At the r2SCAN level, hexagonal TiPdP (space group P-62m, No. 189) shows an asymptotic Curie temperature of 159 K. At the r2SCAN level, the 193Ir Mössbauer spectrum of Ba8IrAu2 (space group C2/m) shows an Ir quadrupole splitting of -0.39 mm/s, a principal EFG component Vzz at the Ir site of -2.41 ×10²¹ V/m² and an asymmetry parameter η of the Ir EFG tensor of 0.57. At the r2SCAN+SOC level, Zr2Co2Ga (space group C2/c) shows an orbital magnetic moment of zirconium with spins along [3 0 −1] of -0.005 Bohr magnetons and an orbital magnetic moment of cobalt with spins along [3 0 −1] of 0.048 Bohr magnetons. At the HSE06+SOC level, electrons in Au2S (space group Pn-3m) shows a S at carrier concentration 1e+21 cm⁻³ and T = 600 K of -68 μV/K. According to r2SCAN, orthorhombic Sc2Co2Ge (space group Immm, No. 71) has a bandwidth of the spin-wave dispersion of 824 meV. At the r2SCAN+rVV10 with HSE06 band edges level, tetragonal CoSn2(110) on a tetragonal BiOF(001) substrate (remark: this method failed a lab check: a barrier's change between two metals on one substrate) shows a ΦBn of 0.43 eV. At the r2SCAN with HSE06 band edges level, the N_{i} defect in tetragonal zinc carbodiimide (space group I-42d, No. 122) shows a zero-phonon line for electron capture in charge state 0 of 2.77 eV, an E_rel (e⁻ capture at q = 0) of 1.18 eV, an average phonon energy for electron capture in charge state 0 of 99 meV, a lower-bound estimate of the Huang–Rhys parameter S for electron trapping in charge state 0 of 12.0, a classical barrier for electron capture by multiphonon emission at a center of charge 0 of 0.53 eV and a luminescence band maximum for radiative capture of an electron by the defect with charge 0 of 1.59 eV. According to r2SCAN+SOC, monoclinic CrNb2S6 (space group C2/m, No. 12) has a magnetocrystalline anisotropy K of 0.028 MJ/m³ and a magnetic anisotropy energy (MAE) of 0.031 meV per magnetic atom. According to r2SCAN, triclinic Rb2CaPd3F12 (space group P-1, No. 2) has a hole effective mass mh* at 19° from the b* axis of 3.0 m_e and a mh* (6° from c) of 12 m_e. According to r2SCAN, orthorhombic NaHgAsO4 (space group Cmcm, No. 63) has a principal EFG component Vzz at the Hg site of -46.2 ×10²¹ V/m² and an asymmetry parameter η of the Hg EFG tensor of 0.42. At the r2SCAN level, 197Au Mössbauer spectroscopy of orthorhombic Ba2AgAu2 (space group Immm, No. 71) shows an Au quadrupole splitting of 2.42 mm/s, a principal EFG component Vzz at the Au site of 22.8 ×10²¹ V/m² and an asymmetry parameter η of the Au EFG tensor of 0.02. At the HSE06 level, the F_{O}–H_{i} center in α-quartz germanium(IV) oxide shows a binding energy of the complex (energy released on pairing) for Fermi level at the host's own trapped hole's level of -0.39 eV and a binding energy of the complex (energy released on pairing) for EF = Ev + Eg/2 of -0.39 eV.